Co₃NiCu₆ (C2)
functional: HSE06
remark: doubtful: it includes the strain energy of another functional's geometry
enthalpy of mixing ΔH_mix from the Immm end members Co₂Cu₃ and Ni₂Cu₃: -9.734 meV atom⁻¹